EAM (force field) gives the Mo6WTa5 (001) surface [Immm] (film 20.3 angstroms in thickness) a surface energy of 2.17 J/m².